According to DFT-r2SCAN, the (112̄0) face of AlBN₂ [R3m, No. 160] (slab thickness = 14.2 Å) (remark: doubtful: the cells may differ in a second way, such as a distortion that only some of them made, so their differences needn't come from the stated change) has a VBM depth below vacuum of 4.92 eV.
According to DFT-PBEsol, the (101̄0) face of zirconium mononitride (ZrN) [P6₃/mmc, No. 194] (slab thickness = 11.0 Å) has an average nearest-neighbor distance ⟨dNN⟩ of 2.239 angstrom, a film thickness (nucleus to nucleus) of 9.474 angstrom and a shortest interatomic distance of 2.168 angstrom.
According to WC, the (001) face of tetragonal strontium tungstate (slab thickness = 11.8 Å) has an EA of 2.59 eV.
According to DFT-PBEsol, the (110) face of Li₂PtGa [F4̄3m, No. 216] (slab thickness = 8.5 Å) has a γ_surf of 1.07 J/m².
According to DFT-PBE, a (11-20) film of AgAl (about 9 Å thick, with Ga for the outermost Al) has an average nearest-neighbor distance ⟨dNN⟩ of 2.730 angstrom, a thickness between the outermost atoms of 7.566 angstrom and a nearest-neighbour separation between a substitutional atom and the host film of 2.722 angstrom.
According to DFT-PBE, the (110) face of ZrTiCu₂ [P4/mmm, No. 123] (slab thickness = 6.7 Å) has a calculated bandgap energy of 0.00 eV.
At the r²SCAN+rVV10 level, a neutral missing Te atom (v_{Te}) (site 5 of 7) in W₂Mo₂SeTe₇ [Pm, No. 6] (calculated in a cell of 24 atoms) shows a mean outward displacement of first-shell atoms from the defect site of -0.042 angstrom and a largest atomic shift in the host crystal of 0.122 angstrom.
At the DFT-HSE06 level, the (110) surface of half-Heusler HfPtGe [F-43m] (10.8 Å film) shows a VBM depth below vacuum of 4.45 eV.
According to DFT (LDA), neutral interstitial O (Oᵢ) in stishovite (silicon dioxide) [P4₂/mnm, No. 136] (calculated in a cell of 24 atoms) has a largest atomic shift in the host crystal of 0.785 angstrom.
According to DFT-PBEsol, the (010) face of LiAuAsCl [Pmmn, No. 59] (slab thickness = 7.1 Å) has a γ_surf of 0.52 J/m².
At the optB88-vdW level, In₂Ga₂AlP₅ [Imm2, No. 44] (remark: doubtful: it includes the strain energy of another functional's geometry) shows a formation energy of -0.36 eV atom⁻¹.
According to DFT-PBEsol, the (110) face of thortveitite-type magnesium pyroarsenate (slab thickness = 15.3 Å) has a VBM depth below vacuum of 7.62 eV.